[PBEsol] cubic LiCa2Tl in Fm-3m, No. 225, substitutional magnesium impurity at the thallium site, substituted fraction x = 1/8: energy of substitution = 1.22 eV
[PBE] 4H-SiC, neutral vacant carbon site (site 1 of 2), supercell size: 32 atoms, chemical potential limit: C-rich: formation energy = 4.16 eV
[PBEsol] rhombohedral MgCdTe2 in R3m, No. 160, substitutional zinc impurity at the magnesium site, -2% equibiaxial strain in (0001) ∥ cubic {111}, replacing 1 in every 7: energy of substitution = 0.86 eV
[PBE] rock-salt InN, (001) slab, film 4.7 angstroms in thickness (remark: doubtful: it includes the strain energy of another functional's geometry): γ_surf = 0.66 J/m^2
[PBE] trigonal Al4PBi2Sb in P3m1, No. 156, (11-20) slab, film 6.5 angstroms in thickness: theoretical bandgap energy = 0.33 eV
[PBE] orthorhombic Ti2SiGe in Pmmm, No. 47, neutral vacant titanium site (site 1 of 2), 32-atom supercell: avg. 1NN radial relaxation around the defect (+ outward, − inward) = -0.058 Å, maximum host-atom displacement Δr_max = 0.126 Å
[LDA] KYF2I2 in R3m, Se substituting for I (6-fold site), 1 in 8 (remark: doubtful): net spin magnetic moment per cell = 0.000 μB, largest single-site spin moment (m_max) = 0.000 μB
[PBEsol] cubic LuAu2In in Fm-3m, No. 225, (110) slab, film 4.9 angstroms in thickness: density of states N(E) averaged over approximately E_F ± 0.2 eV = 0.587 states/eV per atom
[HSEsol] tetragonal TiWTe8 in P422, No. 89: theoretical bandgap energy = 0.00 eV
[PBE] monoclinic TlBiSSe in C2/m, No. 12: lowest zone-centre optic mode frequency (negative when imaginary) = 33.73 1/cm
[PET-OMAD-S (machine-learned potential)] rhombohedral Pb5SSe2Te2 in R3m, No. 160: formation energy = -0.46 eV per atom
[PBEsol] orthorhombic Ba2AgSi3 in Fddd, No. 70, substitutional indium impurity at the silicon site (site 2 of 2), substituted fraction x = 1/12: theoretical highest occupied to lowest unoccupied eigenvalue gap = 0.000 eV
[PBEsol] rhombohedral Co3Ge2SeS in R3m, No. 160: density of states N(E) averaged over approximately E_F ± 0.4 eV = 0.608 states/eV per atom
[r²SCAN] cubic Ag2O in Pn-3m, No. 224, (111) slab, film 5.4 angstroms in thickness: E_vac − E_VBM = 5.39 eV
[LAK] HfSnN2Cl2, sheet (remark: doubtful: it includes the strain energy of another functional's geometry): formation energy = -1.21 eV per atom
[TPSS] monoclinic Fe2Ni2B3 in C2/c, No. 15 (remark: doubtful: the average over energy may be far from the value at the Fermi level itself, and can even change the other way): density of states N(E) averaged over approximately E_F ± 0.4 eV = 0.669 states/eV per atom
[PBEsol] CsRbLi4I6 in C2/m (remark: doubtful: it includes the strain energy of another functional's geometry): formation energy = -1.46 eV per atom
[LDA] orthorhombic IrPtGe2 in Pmn21, No. 31: mean atomic volume = 15.4 Å³ per atom
[MACE-MPA-0 (machine-learned potential)] rhombohedral TiTaC2 in R-3m, No. 166: formation energy = -0.80 eV per atom
[HSE06@PBE] monoclinic GeSiO4 in P21, No. 4: theoretical bandgap energy = 5.92 eV
[PBE+D3] wurtzite ZnTe, substitutional gallium impurity at the zinc site, 5.56% Ga doping, +1% biaxial strain in the (0001) plane (remark: doubtful): net spin magnetic moment per cell = 0.258 μB, largest single-site spin moment (m_max) = 0.063 μB
[LDA] Ge8S4TeSe3 in Cm (remark: doubtful: it includes the strain energy of another functional's geometry): energy relative to the composition-weighted average of Ge2SSe and Ge2STe in their Pmn21 forms = 8.022 meV per atom
[PET-OMat-S (machine-learned potential)] hexagonal Ni3Cu3Sn2 in P-6m2, No. 187: bulk modulus = 137 GPa
[rev-vdW-DF2] TiPt2S2Se4 in Cm, sheet, 1 layer (remark: doubtful): CBM depth below vacuum = 5.02 eV
[PBE] rhombohedral Hf2Zr2N3 in R3m, No. 160, substitutional oxygen impurity at the nitrogen site (next to 3 Hf and 3 Zr), -0.8% biaxial strain in the (0001) plane (indexed on the ordered cell), 1 in 12 (remark: doubtful: the average over energy may be far from the value at the Fermi level itself, and can even change the other way): density of states N(E) averaged over approximately E_F ± 0.4 eV = 0.441 states/eV per atom
[PW91] Sc2AlN3 in P-3m1, (10-10) surface, 5.4 Å film (remark: doubtful: it includes the strain energy of another functional's geometry): γ_surf = 2.39 J/m^2
[MACE-MPA-0 (machine-learned potential)] NaCl-type SnSe, neutral tin on the selenium site, supercell size: 32 atoms, chemical potential limit: Se-rich: formation energy = 2.34 eV
[PBE] tetragonal HfZrCN in P4/mmm, No. 123: density of states N(E) averaged over approximately E_F ± 0.4 eV = 0.228 states/eV per atom
[PBE] orthorhombic CuSe2, substitutional sulfur impurity at the selenium site, 6.25% S-doped: density of states N(E) averaged over approximately E_F ± 0.4 eV = 0.490 states/eV per atom
[PBE] cubic ReTe2 in Pa-3, No. 205, (110) slab, film 4.6 angstroms in thickness: workfunction = 4.37 eV
[HSE06@PBE] Pb3O4 in P42/mbc: theoretical maximum bandgap in the neighbourhood of the Fermi energy = 2.021 eV, theoretical highest occupied to lowest unoccupied eigenvalue gap = 2.021 eV; vs measured: band gap 2.14 eV (red lead)
[PET-OMAD-S+D3(BJ) (machine-learned potential)] trigonal Mo2S3Se in P3m1, No. 156, substitutional phosphorus impurity at the sulfur site (site 1 of 3), substituted fraction x = 1/12: energy of substitution = 1.47 eV